Calculated properties

Compound, Symmetry, System, Functional, Remark, Result
Zn_4 cluster on the clean GaN(10-10) surface, -, lowest heaped or upright form, r2SCAN+rVV10, -, "min. d(Zn–Zn), intracluster 2.48 Å; nearest-neighbor distance to a surface N atom 2.01 Å; Q_Bader of the cluster 0.86 e; net Hirshfeld spin moment of the cluster 0.0 μ_B; metal–support adhesion energy of the whole cluster, with the free cluster held in its adsorbed shape (positive if bound) 4.05 eV"
reactant complex of the gas-phase protolysis TiCpCl3 + HCOOH → Ti(HCOO)Cl3 + CpH, -, singlet, ωB97X-D3(BJ), -, H-C bond distance (bond that forms during the reaction) 3.91 Å; H–C Mayer BO (bond made in the reaction) 0.00
rutile GeO2, P4_2/mnm, "copper atom occupying a germanium lattice site (Cu_Ge), charge +1, spin 2, about C2v symmetry, nucleus: O with 2 Ge at 1.83 to 1.87 Å and 1 Cu at 1.90 Å, 1.9 Å from the atom with the most spin, mean of 2 alike", DD-PBE0 on HSE06 geometries, -, ¹⁷O Fermi contact term -16.7 MHz; anisotropic ¹⁷O hyperfine coupling constant b (A∥ = a + 2b) -7.40 MHz; ¹⁷O quadrupolar coupling constant CQ 8.77 MHz; N↑ − N↓ in the atom's Voronoi cell 0.167 electrons
initially clean SrO-terminated tetragonal SrTiO3(001) slab with 14.9 HCl per square nanometre adsorbed, -, 1.21 nm² cell, r2SCAN+rVV10, "a lower structure may exist; a rebuilt layer, which a real surface needn't reach", "average Bader charge of added Cl bonded to 3 Sr, at least one of which lies more than 0.6 Å above it -0.79 e; mean Cl–Sr bond distance for added Cl coordinated to 3 Sr and lying more than 0.6 Å below at least one of them 3.021 Å"
Si-C bond of SiF3-CH2NH2 cleaved by water in aqueous solution (a cluster model of an as-made or plasma-treated low-k film), -, "3 further explicit waters, in pure water, associative path", LC-ωPBE-D3(BJ)/SMD//B3LYP-D4, this method missed its lab check, "relative Gibbs energy of the pre-reactive complex (25 °C, separated reactants as zero) 19.7 kJ mol⁻¹; activation free energy ΔG‡ from the isolated reactants to TS1 at 25 °C (H transfer with formation of the Si-O bond) 27.7 kJ mol⁻¹; free-energy difference at 25 °C (first intermediate, an adduct, minus separated reactants) -59.6 kJ mol⁻¹; Gibbs energy at 25 °C of the second transition state, where the silicon–oxygen bond forms, referenced to infinitely separated reactants -22.2 kJ mol⁻¹; Gibbs free energy change from the separated reactants to the second intermediate, an adduct, at 25 °C -23.4 kJ mol⁻¹; G_rel(TS3) referenced to separated reactants, Si-C bond cleavage plus H transfer, 25 °C 78.1 kJ mol⁻¹"
amorphous-phase Ga2O3, -, "O atom (bonded to 3 Ga; 3.84 Å from the defect) at an O vacancy holding one H (charge +1; as H on metal; the missing O was bonded to 3 Ga; nearest metals Ga at 1.7 Å, Ga at 1.9 Å, Ga at 2.3 Å, Ga at 3.0 Å and Ga at 3.7 Å)", HSE06 on r2SCAN geometries, such values missed their lab check; a learned potential made the glass, C_Q (e²qQ/h) of ¹⁷O 5.90 MHz
gaseous TiEtCl3, -, name: trichloro(ethyl)titanium, G0W0@ωB97X-D3(BJ)//ωB97X-D3(BJ), not checked against measurements, "BE of occupied level 1 (levels counted from the highest, degeneracies grouped) 10.4 eV; BE of occupied level 2 (levels counted from the highest, degeneracies grouped) 11.6 eV; BE of occupied level 3 (levels counted from the highest, degeneracies grouped) 12.0 eV; BE of occupied level 4 (levels counted from the highest, degeneracies grouped) 12.5 eV; BE of occupied level 5 (levels counted from the highest, degeneracies grouped) 12.6 eV; BE of occupied level 6 (levels counted from the highest, degeneracies grouped) 13.2 eV"
Ta, Im-3m, "randomly placed Br atoms on Ta sites, 3.0 per 100 lattice sites", DFT-PBEsol, -, "atomic RMSD from ideal lattice sites 0.08 Å; maximum principal strain across cells, referenced to the volume-matched perfect crystal, with an uncertainty of up to 2 percentage points 0.2 %"
bare Ag(111), -, "ordered monolayer of the carboxylic acid C8H8O2 (R-COOH → RCOO* + ½ H2, R = benzyl), 4.63 molecules per nm², 2 per cell", BEEF-vdW on rev-vdW-DF2 geometries, not checked against measurements, reaction energy per molecule relative to the uncoated surface and gas-phase molecules (negative = favorable) -0.31 eV; Φ_bare 4.65 eV
AlH(CH3)2 + SiF4 → AlH(CH3)F + SiF3CH3 (gas-phase ligand exchange), -, -, ωB97M-V//ωB97X-D3(BJ), not checked against measurements, enthalpy change of the reaction at 298 K -69.3 kJ mol⁻¹; ΔG of reaction at 100 °C and 1 bar -72.2 kJ mol⁻¹; ΔG of reaction at 200 °C and 1 bar -73.4 kJ mol⁻¹; ΔG of reaction at 300 °C and 1 bar -74.5 kJ mol⁻¹; ΔG of reaction at 400 °C and 1 bar -75.8 kJ mol⁻¹
"amorphous mixed oxide of indium, gallium and zinc in the atomic proportions 1:3:6", -, "O atom (neighbours Zn at 1.91 Å (which has 4 O), In at 2.09 Å (5 O), In at 2.10 Å (5 O); 1.72 Å from the defect) at an O vacancy (charge +2; the missing O was bonded to 3 In and 1 Zn; nearest metals Zn at 2.4 Å, In at 2.4 Å, In at 2.5 Å, In at 2.7 Å and In at 2.9 Å)", r2SCAN with a full core hole, such values missed their lab check; a learned potential made the glass; includes a lasting rearrangement of the glass, "chemical shift of the O K absorption edge onset vs. the same atom with the defect absent -0.64 eV; O K-edge XANES centroid shift (same atom, with defect minus without) 0.42 eV"
"shorted FeCAP made of (001)-oriented Pca21 Hf0.5Zr0.5O2 and (111)-oriented, titanium-terminated TiN electrodes", -, "8 cation planes thick, ordered alloy, rock-salt TiN strained to fit the film, abrupt single-domain model, polarization counted from cubic fluorite, with Ta in place of all the outermost cations and 1/2 O added for each outermost cation at its top interface, polarized toward the top interface, planes counted from the interface that the polarization points away from", r2SCAN+rVV10, not checked against measurements, LDOS at EF (cation plane 7) 0.014 per eV per cation; LDOS at EF (cation plane 8) 0.28 per eV per cation
amorphous In-Zn oxide (In:Zn = 2:1), -, "O atom (neighbours In at 2.17 Å (which has 5 O), In at 2.18 Å (4 O), In at 2.26 Å (6 O), In at 2.30 Å (6 O); 3.77 Å from the defect) at an O vacancy (charge 0; the missing O was bonded to 2 In and 1 Zn; nearest metals In at 1.5 Å, In at 1.9 Å, Zn at 2.1 Å, Zn at 3.6 Å and In at 3.6 Å), 1 eV broadening, energy scale calibrated to ZnO's measured peak", r2SCAN with half a core hole, not checked against measurements; a learned potential made the glass; includes a lasting rearrangement of the glass, peak absorption cross section at the oxygen K edge (1st peak out of 2) 1.11 Mb; absolute height of the 2nd of 2 peaks in the oxygen K-edge absorption spectrum 1.03 Mb
ordered Ga0.5Al0.5Sb, P-4m2, "silver at an interstitial site (Ag_i), an ordered alloy", r2SCAN+rVV10 with HSE06 band edges, a lower state may be missing, most positive stable charge 1 e
an extra Pt atom in amorphous TaN, -, "relaxed from the largest voids, mean over sites", DFT (r2SCAN), "not checked against measurements; a learned potential made the glass; an estimate, as the glass settled further at some sites", heat of solution relative to bulk Pt 0.65 eV
WF6* + AlH3* → WF5* + AlH3F* on W(110), -, -, harmonic transition-state theory on RPBE//rev-vdW-DF2, "the path may rise further; only an estimate, as no saddle converged", "log₁₀(k_−1/s⁻¹), reverse step, per site with θ = 1 for each reacting adsorbate, T = 300 °C -11.6"